Calculated properties

clean Ru(0001), surface Ru atom (bonded to 9 Ru, and to C and O of the adsorbate; 0.1 Å above the adsorbate-free surface's top heavy atom) beside intact adsorbed acetone, adsorbed at a surface density of 0.99 × 10¹⁴ per cm² by r²SCAN ΔSCF on r²SCAN+rVV10 geometries -> ruthenium 3d5/2 electron binding energy below the Fermi level after calibration against a single experimental peak 279.87 eV, Ru 3d5/2 relative binding energy (substrate line set to zero) -0.13 eV, initial-state component of the Ru 3d5/2 binding energy shift with respect to the substrate line -0.10 eV, ΔBE_final(Ru 3d5/2) vs. substrate peak -0.03 eV
bare RuAl(110) surface, surface Ru atom (bonded to 6 Al and 4 Ru, and to I of the adsorbate; 0.1 Å above the adsorbate-free surface's top heavy atom; one of 2 alike) beside reacted HI (split into I (on Ru) and H (on Ru)), adsorbed at a surface density of 1.00 × 10¹⁴ per cm² by r²SCAN ΔSCF on r²SCAN+rVV10 geometries (remark: its lab check passed, but had no case like this; its calibration, in a metal, may not carry over; other products may be lower) -> ruthenium 3d5/2 electron binding energy below the Fermi level after calibration against a single experimental peak 278.70 eV